Calculated properties

| crystal | space group | case | functional | remark | result |
|---|---|---|---|---|---|
| HfO2/SiO2 on Si(001) (model 2) | - | mean line of the regular O atoms inside the amorphous HfO2 in a stack | PBEsol ΔSCF on HSE06 geometries | one small model of the interface; includes this model's interface dipole | O 1s peak position in binding energy (zero at the Si VBM, one-point experimental calibration) 531.03 eV |
| Ta3AlC2 MAX phase | - | - | TASK | not checked against measurements | G/A (ballistic) across (0001) 0.0796 ×10¹⁵ S/m²; G/A (ballistic) across (10-10) 0.0962 ×10¹⁵ S/m²; G/A (ballistic) across (11-20) 0.0972 ×10¹⁵ S/m²; G/A (ballistic) across (10-11) 0.0960 ×10¹⁵ S/m²; average Sharvin conductance per unit area over all plane orientations 0.0925 ×10¹⁵ S/m² |
| (0001)-oriented α-Al2O3 with its surface hydroxylated to 15.3 bridging OH per nm² | - | surface O atom (bonded to 2 Al, and to Zr of the adsorbate; level with the adsorbate-free surface's top heavy atom; one of 2 alike) beside the adsorbed product of the step O-H* + O-Zr(NMe2)3* → (O)2Zr(NMe2)2* + HNMe2 (earlier: Zr(NMe2)4 binds at O-H and loses NMe2 as HNMe2), surface coverage 0.73 nm⁻² | r2SCAN ΔSCF on r2SCAN+rVV10 geometries | its lab check passed, but had no case like this; the product may have lower forms | E_B(O 1s) (adsorbate-free surface E_vac = 0, calibrated to one experimental line) 534.00 eV; O 1s chemical shift referenced to the substrate's own O 1s line -0.24 eV; initial-state component of the O 1s binding energy shift with respect to the substrate line -0.01 eV; ΔBE_final(O 1s) vs. substrate peak -0.23 eV |
| gaseous RuS2⁺ | - | doublet, rearranged, cation of: ruthenium disulfide | ωB97X-D3(BJ) | - | harmonic wave number ν̃ of vibration 1 of 3 in order of increasing energy 291 1/cm; harmonic wave number ν̃ of vibration 2 of 3 in order of increasing energy 356 1/cm; harmonic wave number ν̃ of vibration 3 of 3 in order of increasing energy 715 1/cm |
| single N-for-O substitution in an amorphous oxide with cation composition In:Ga:Zn = 2:3:1 | - | O site with Ga–O = 1.98 Å and In–O = 2.14, 2.20, 2.28 Å before defect formation, E_F = E_CBM, chemical potentials from ½N2 and ½O2 | DD-PBE0 | a learned potential made the glass; not checked against measurements, and a related check on crystals missed; a single hole may be bound too weakly; one site in one model | E_form, charge state 0 5.06 eV |
| breaking of the Y-O bond in a cluster model of Y2O3, Y(OH)F(H2O)-OY(OH)2(H2O), on reaction with HF in the aqueous phase | - | 3 additional explicit water molecules, 1 M etchant, pathway in which the metal first binds the incoming group | ωB97M-V/SMD//B3LYP-D4 | this method missed its lab check; includes the metal's uptake of water; the metal may hold too few waters; forms with a further bridge, which can be much lower, were left out | electronic energy of the product complex relative to the isolated reactants -173.2 kJ mol⁻¹ |
| gaseous Ru(O)H⁻ | - | triplet, anion of: hydridooxoruthenium | ωB97X-D3(BJ) | a ground state's spin is unsure | harmonic wave number ν̃ of vibration 1 of 3 in order of increasing energy 556 1/cm; harmonic wave number ν̃ of vibration 2 of 3 in order of increasing energy 886 1/cm; harmonic wave number ν̃ of vibration 3 of 3 in order of increasing energy 1872 1/cm |
| the gas-phase dissociation SiF2(OtBu)⁻ → SiF(OtBu)⁻ + F | - | - | ωB97M-V//ωB97X-D3(BJ) | not checked against measurements | reaction energy for dissociation at 0 K 6.61 eV |
| interstitial H atom close to the interface between SiO2 and Si(001) (model no. 2) | - | amorphous SiO2 layer, 5.3 Å away from interface 1, bonded to 1 oxygen when the charge is +1 and to 1 silicon when it is -1 | hybrid DFT (HSE06) | one site in one model; this method missed its lab check | isotropic H-1 hyperfine coupling constant of the atom with the largest spin density, charge state 0 1460.8 MHz |
| amorphous Ga2O3 | - | Ga atom (neighbours O at 1.84, 1.84 and 1.85 Å; nearest metal Ga at 3.03 Å; 1.67 Å from the defect) with the most spin in its sphere at an O vacancy (charge +1; the missing O was bonded to 3 Ga; nearest metals Ga at 1.7 Å, Ga at 1.9 Å, Ga at 2.1 Å, Ga at 3.0 Å and Ga at 3.5 Å) | LAK on r2SCAN geometries | a learned potential made the glass; this form is never the stable one in HSE06 | integrated s spin density within the atom's PAW sphere 0.088 electrons; n_p↑ − n_p↓ within the atomic PAW sphere 0.092 electrons; net spin of d character in the atom's projector augmented-wave sphere 0.009 electrons |
| InGaZnO4 | P2/m | cobalt replacing gallium (Co(Ga)), Ga and Zn ordered in rows, charge +1, spin 3/2, about Cs symmetry, nucleus: Zn with 4 O at 1.97 to 2.01 Å, 3.36 Å from the atom with the most spin, mean of 2 alike | DD-PBE0 on HSE06 geometries | the ground state is unsure; the sign means little, as η is near 1 | C_Q(⁶⁷Zn) 8.79 MHz |
| gaseous IrF6 | - | partial pressure 10 Pa in 100 Pa of N2 | unimolecular rate theory on CCSD(T)//PBE0-D3(BJ) | the same calculation in ωB97M-V missed its lab check on main-group rates | log10 of the upper limit to the total single-step unimolecular decomposition rate in s⁻¹ at 100 °C -22.0; log10 of the upper limit to the total single-step unimolecular decomposition rate in s⁻¹ at 200 °C -13.4; log10 of the upper limit to the total single-step unimolecular decomposition rate in s⁻¹ at 300 °C -8.0; log10 of the upper limit to the total single-step unimolecular decomposition rate in s⁻¹ at 400 °C -4.5; minimum possible temperature for the overall single-step unimolecular decomposition rate to reach 0.01 s⁻¹ 505 °C |
| S at the Σ = 9 (221)[1-10] symmetric tilt grain boundary in fcc Ir | - | substituted for Ir, areal solute concentration 1.13 atoms/nm² | DFT (r2SCAN) | - | min. S-Ir interatomic distance, d_min 2.28 Å; sulfur solute charge by Bader partitioning -0.20 e; increase in normal expansion over the pure, solute-free grain boundary 0.02 Å |
| gas-phase dissociative ionization e⁻ + GaH(OMe)2 → GaH(OMe)⁺ + OCH3 + 2 e⁻ | - | - | CCSD(T)//ωB97X-D3(BJ) | not checked against measurements | 0 K thermochemical limit for the reaction 11.07 eV |
| gas-phase dissociative electron attachment e⁻ + GaMe(NH2)2 → GaMe(NH2)⁻ + NH2 | - | - | r2SCAN-D4//ωB97X-D3(BJ) | not checked against measurements | 0 K thermochemical limit for the reaction 2.57 eV |
| reaction Ti(CH3)(Cp)* → Ti(Cp)* + CH3* on N/Ti-terminated TiN(100) | - | - | r2SCAN+rVV10//rev-vdW-DF2 | this method puts whole depositions too far uphill | ΔE of reaction with adsorbates at infinite separation 1.05 eV |
| O-precovered Ru(0001) (0.25 ML, hcp sites, 2×2) | - | N atom (in N2; bonded to N) of reacted N2O (split into N2 (on Ru) and O (on Ru)), surface coverage 0.99 nm⁻² | r2SCAN ΔSCF on r2SCAN+rVV10 geometries | other products may be lower | binding energy of the N 1s photoemission line (zero at the Fermi level, calibrated using one measured line) 398.86 eV |
| electron-impact dissociative attachment of WSF2 gas forming WF2 and S⁻ | - | - | PBE0-D3(BJ)//ωB97X-D3(BJ) | not checked against measurements; a ground state's spin is unsure | 0 K thermochemical limit for the reaction 3.35 eV |
| polar orthorhombic (Pca21) ZrO2 with Ni on 9.38% of the cation sites and compensating vacancies on 4.69% of the O sites | - | stress-free, one quasi-random Zr29Ni3O61 cell | r2SCAN+rVV10 | - | effective number of nearest neighbors of Ni 4.9; mean bond distance of Ni to its bonded neighbours 2.039 Å; effective number of nearest neighbors of Zr 6.5; mean bond distance of Zr to its bonded neighbours 2.135 Å; effective number of nearest neighbors of O 3.4; mean bond distance of O to its bonded neighbours 2.130 Å |
| V3CAs | Cmcm | r²SCAN geometry, a < c < b setting | r2SCAN + Boltzmann transport with a constant mean free path | not checked against measurements | three-axis-averaged transverse orbital Δρ/ρ(0) at Bℓ = 100 T nm (ℓ the mean free path) 2.2 %; three-axis-averaged transverse orbital Δρ/ρ(0) at Bℓ = 1000 T nm (ℓ the mean free path) 40 %; orbital LMR at B × MFP = 100 T nm (mean of three axes) 1.0 %; orbital LMR at B × MFP = 1000 T nm (mean of three axes) 18 % |
| the gas-phase dissociative ionization e⁻ + AlMe(SiMe3) → AlMe⁺ + SiMe3 + 2 e⁻ | - | - | PBE0-D3(BJ)//ωB97X-D3(BJ) | not checked against measurements | 0 K thermochemical limit for the reaction 9.18 eV |
| isolated Ni atom on a suspended pristine 1T-TiS2 monolayer | - | - | HSE06+rVV10 on r2SCAN+rVV10 geometries | not checked against measurements | ΔE‡ for passage through the sheet, relative to the landing site 2.07 eV |
| an isolated pair of neutral K and Se atoms | - | lowest electronic state found, head-on collision, by centre-of-mass energy | scalar-relativistic PBE0 | not checked against measurements | turning-point distance for a collision energy of 1000 eV 0.531 Å; turning-point distance for a collision energy of 3000 eV 0.3601 Å |
| Ag | Fm-3m | interstitial oxygen at an intrinsic stacking fault on the (111) plane, relative to the most stable bulk site | r2SCAN (VASP) | not checked against measurements | site energy at 0.0 Å from the fault center with 6 Ag neighbors -0.180 eV; site energy at 2.3 Å from the fault center with 6 Ag neighbors -0.100 eV; site energy at 2.9 Å from the fault center with 4 Ag neighbors 0.379 eV; site energy at 4.8 Å from the fault center with 6 Ag neighbors -0.004 eV; site energy at 12.4 Å from the fault center with 4 Ag neighbors 0.404 eV |